An In atom (bonded to 6 O; 3.86 Å from the defect) at an O vacancy (charge 0; the missing O was bonded to 3 In; nearest metals In at 1.5 Å, In at 1.9 Å, In at 2.6 Å, In at 3.0 Å and In at 3.5 Å) in amorphous indium gallium zinc oxide with an atomic ratio of In:Ga:Zn = 10:1:1 was studied in HSE06 on r2SCAN geometries (remark: such values missed their lab check, which had only other elements; a learned potential made the glass), where its quadrupole coupling C_Q of ¹¹⁵In equals -155 MHz.

An In atom (with a share of the trapped electrons; neighbours O at 2.22, 2.32 and 2.34 Å; nearest metal Zn at 2.77 Å; 4.44 Å from the defect) at interstitial H (charge -1; as a hydroxyl; nearest metals Ga at 2.4 Å, In at 2.5 Å, Zn at 2.5 Å, In at 2.8 Å and In at 2.8 Å) in amorphous InGaZnO₄ generated with a cooling rate of 270 K/ps was studied in HSE06 on r2SCAN geometries (remark: such values missed their lab check, which had only other elements; a learned potential made the glass; metals trap two of the electrons, and in HSE06 such forms are almost never as stable as charge +1; includes a lasting rearrangement of the glass), where its quadrupole coupling C_Q of ¹¹⁵In equals -327 MHz and its field-gradient asymmetry η equals 0.33.

An In atom (bonded to 5 O; to 6 O without the defect; 2.53 Å from the defect) at an O vacancy holding two H (charge 0; as two H on metals; the missing O was bonded to 4 In; nearest metals In at 2.1 Å, In at 2.1 Å, In at 2.3 Å, In at 2.5 Å and In at 3.5 Å) in non-crystalline In-Zn oxide of metal composition In:Zn = 1:1 was studied in HSE06 on r2SCAN geometries (remark: such values missed their lab check, which had only other elements; a learned potential made the glass; includes a lasting rearrangement of the glass), where its quadrupole coupling C_Q of ¹¹⁵In equals -226 MHz.

An In atom (bonded to 5 O; 2.63 Å from the defect) at interstitial H (charge +1; as a hydroxyl; nearest metals In at 2.6 Å, In at 2.7 Å, Zn at 2.9 Å, In at 2.9 Å and In at 3.1 Å) in amorphous In-Ga-Zn oxide (In:Ga:Zn = 3:1:1) was studied in LAK on r2SCAN geometries (remark: such values missed their lab check, which had only other elements; a learned potential made the glass; the sign means little, as η is near 1), where its quadrupole coupling C_Q of ¹¹⁵In equals 210 MHz.

An In atom (bonded to 5 O; 3.37 Å from the defect) at an O vacancy holding one H (charge -1; as H on metal; the missing O was bonded to 3 Ga; nearest metals Ga at 2.1 Å, Ga at 2.2 Å, Ga at 2.3 Å, Ga at 3.1 Å and Ga at 3.7 Å) in non-crystalline In-Ga oxide of metal composition In:Ga = 1:5 was studied in LAK on r2SCAN geometries (remark: such values missed their lab check, which had only other elements; a learned potential made the glass; metals trap two of the electrons, and in HSE06 such forms are almost never as stable as charge +1; includes a lasting rearrangement of the glass; the sign means little, as η is near 1), where its quadrupole coupling C_Q of ¹¹⁵In equals 205 MHz.

An In atom (bonded to 6 O at 2.10 to 2.30 Å) (the lower in coupling of 2 such) in amorphous In₂O₃ (a-In₂O₃) (defect-free, melt-quenched sample 1) was studied in HSE06 on r2SCAN geometries (remark: such values missed their lab check, which had only other elements; a learned potential made the glass), where its quadrupole coupling C_Q of ¹¹⁵In equals -225 MHz.

Within LAK on r2SCAN geometries, an In atom (bonded to 6 O at 2.16 to 2.40 Å) in amorphous indium gallium zinc oxide with an atomic ratio of In:Ga:Zn = 5:1:3 (defect-free, melt-quenched sample 1) (remark: such values missed their lab check, which had only other elements; a learned potential made the glass) is found to have a quadrupole coupling C_Q of ¹¹⁵In of 156 MHz.

Within LAK on r2SCAN geometries, an In atom (bonded to 6 O; 2.80 Å from the defect) at interstitial H (charge +1; as a hydroxyl; nearest metals In at 2.5 Å, In at 2.7 Å, In at 2.8 Å, In at 2.8 Å and In at 2.9 Å) in non-crystalline In-Zn oxide of metal composition In:Zn = 5:1 (remark: such values missed their lab check, which had only other elements; a learned potential made the glass) is found to have a quadrupole coupling C_Q of ¹¹⁵In of 196 MHz.

Within r2SCAN, an In atom (bonded to 5 O; to 6 O without the defect; 2.49 Å from the defect) at interstitial H (charge +1; as a hydroxyl; nearest metals In at 2.5 Å, In at 2.6 Å, Ga at 2.6 Å, In at 2.6 Å and In at 2.7 Å) in non-crystalline In-Ga oxide of metal composition In:Ga = 2:1 (remark: such values missed their lab check, which had only other elements; a learned potential made the glass) is found to have a quadrupole coupling C_Q of ¹¹⁵In of 217 MHz and a field-gradient asymmetry η of 0.59.

Within LAK on r2SCAN geometries, an In atom (bonded to 5 O at 2.05 to 2.24 Å) in amorphous indium gallium zinc oxide with an atomic ratio of In:Ga:Zn = 4:2:3 (defect-free, melt-quenched sample 3) (remark: such values missed their lab check, which had only other elements; a learned potential made the glass) is found to have a quadrupole coupling C_Q of ¹¹⁵In of 230 MHz.

Within LAK on r2SCAN geometries, an In atom (with a share of the trapped electrons; neighbours O at 2.16, 2.21 and 2.46 Å; nearest metal Ga at 3.00 Å; 1.43 Å from the defect) at an O vacancy (charge 0; the missing O was bonded to 3 In and 1 Ga; nearest metals In at 1.4 Å, Ga at 2.1 Å, In at 2.3 Å, In at 2.6 Å and Zn at 3.3 Å) in amorphous indium gallium zinc oxide with an atomic ratio of In:Ga:Zn = 3:2:1 (remark: such values missed their lab check, which had only other elements; a learned potential made the glass; it may ionize in a larger cell; the sign means little, as η is near 1) is found to have a quadrupole coupling C_Q of ¹¹⁵In of -281 MHz and a field-gradient asymmetry η of 0.98.

An In atom (bonded to 5 O; to 6 O without the defect; 2.51 Å from the defect) at interstitial H (charge -1; as a hydroxyl; nearest metals In at 2.5 Å, Zn at 2.7 Å, In at 2.8 Å, In at 2.8 Å and In at 3.1 Å) in amorphous In-Ga-Zn oxide (In:Ga:Zn = 2:1:3) was studied in r2SCAN (remark: such values missed their lab check, which had only other elements; a learned potential made the glass; it may ionize in a larger cell; metals trap two of the electrons, and in HSE06 such forms are almost never as stable as charge +1; includes a lasting rearrangement of the glass), where its quadrupole coupling C_Q of ¹¹⁵In equals 361 MHz and its field-gradient asymmetry η equals 0.17.

Within LAK on r2SCAN geometries, an In atom (bonded to 5 O; 2.59 Å from the defect) at an O vacancy (charge 0; the missing O was bonded to 3 In and 1 Zn; nearest metals Zn at 1.7 Å, In at 1.8 Å, In at 2.2 Å, In at 2.6 Å and Zn at 3.5 Å) in amorphous indium gallium zinc oxide with an atomic ratio of In:Ga:Zn = 2:1:1 (remark: such values missed their lab check, which had only other elements; a learned potential made the glass) is found to have a quadrupole coupling C_Q of ¹¹⁵In of 389 MHz.

An In atom (bonded to 5 O; 3.26 Å from the defect) at an O vacancy holding two H (charge 0; as two H on metals; the missing O was bonded to 3 In; nearest metals In at 1.9 Å, In at 2.1 Å, In at 2.1 Å, In at 3.7 Å and In at 3.7 Å) in non-crystalline In-Ga oxide of metal composition In:Ga = 3:1 was studied in LAK on r2SCAN geometries (remark: such values missed their lab check, which had only other elements; a learned potential made the glass), where its quadrupole coupling C_Q of ¹¹⁵In equals 204 MHz.

An In atom (bonded to 5 O; to 6 O without the defect; 2.65 Å from the defect) at an O vacancy (charge +2; the missing O was bonded to 1 In, 1 Ga and 2 Zn; nearest metals Zn at 2.3 Å, In at 2.7 Å, Zn at 2.7 Å, Ga at 2.9 Å and Ga at 3.3 Å) in amorphous indium gallium zinc oxide with an atomic ratio of In:Ga:Zn = 3:1:2 was studied in r2SCAN (remark: such values missed their lab check, which had only other elements; a learned potential made the glass), where its quadrupole coupling C_Q of ¹¹⁵In equals 223 MHz and its field-gradient asymmetry η equals 0.27.

An In atom (bonded to 6 O at 2.11 to 2.40 Å) in amorphous indium gallium zinc oxide with an atomic ratio of In:Ga:Zn = 4:1:1 (defect-free, melt-quenched sample 3) was studied in r2SCAN with semicore states (remark: such values missed their lab check, which had only other elements; a learned potential made the glass), where its quadrupole coupling C_Q of ¹¹⁵In equals 93 MHz.

Within HSE06 on r2SCAN geometries, an In atom (bonded to 5 O; 1.98 Å from the defect) at an O vacancy (charge 0; the missing O was bonded to 1 In and 3 Zn; nearest metals Zn at 1.4 Å, Zn at 1.8 Å, In at 2.0 Å, Zn at 2.5 Å and Zn at 3.1 Å) in amorphous In-Zn oxide (In:Zn = 1:3) (remark: such values missed their lab check, which had only other elements; a learned potential made the glass; the structure isn't a minimum in HSE06; the sign means little, as η is near 1) is found to have a quadrupole coupling C_Q of ¹¹⁵In of -190 MHz.

Within HSE06 on r2SCAN geometries, an In atom (bonded to 5 O; 2.81 Å from the defect) at interstitial H (charge +1; as a hydroxyl; nearest metals In at 2.4 Å, In at 2.7 Å, In at 2.8 Å, In at 2.9 Å and In at 3.3 Å) in non-crystalline In-Zn oxide of metal composition In:Zn = 2:1 (remark: such values missed their lab check, which had only other elements; a learned potential made the glass) is found to have a quadrupole coupling C_Q of ¹¹⁵In of 165 MHz.